With PBE0@PBE, we obtain for the ordered Ge0.5Si0.5O2(010) surface [Cmmm, orthorhombic] (15.3 Å film) an electron affinity (EA) of 4.49 eV. Calculations on the ordered HgSe0.5Te0.5(11-20) surface [P3m1, trigonal] (4.6 Å film) with PBE yield an electron affinity (EA) of 3.90 eV.